Computed values

Crystal  System  Functional  Remark  Harmonic vibrational frequency [cm⁻¹]
alpha-cristobalite SiO2 (101) surface carrying 4.9 × 10¹⁴ single silanols/cm²  band of the Si-O stretch of OH bonded to Si (mixed with the motion of the slab's own bonds; the highest in wavenumber of 3 such; one mode per cell) at the reacting site after the step O-H* + SiPh(OMe)3 → O-SiPh(OMe)2* + MeOH, 1.6 nm² supercell  DFT-PBEsol  such values missed their lab check in r2SCAN+rVV10; another conformer than in r2SCAN+rVV10; the product may have lower forms  1004